Nb5Te4 [I4/m, #87], substitutional selenium impurity at the tellurium site, 1 in 12 by r2SCAN → unit cell dimension a 10.33 Å, c 3.698 Å, mean dopant-site bond length (CN = 6) 2.725 Å, relative variation of the volume per atom -1.252 %
ordered Cr2In0.5Al0.5C [P-6m2, #187], (11-20) slab, 5.7 Å film by r2SCAN (remark: doubtful: it includes the strain energy of another functional's geometry) → surface energy σ 1.79 J/m^2
NaAuPbTe2 [P-1, #2], substitutional tin impurity at the lead site, 1 in 6 by HSE06 → calculated largest spacing between adjacent energy levels near the Fermi level 1.367 eV, calculated E_LUMO − E_HOMO 1.367 eV
CoNi2Cu3Al6 [Cmmm], Au substituting for Ni, 1 in 4 by MACE-MPA-0 (machine-learned potential) → energy of substitution 1.12 eV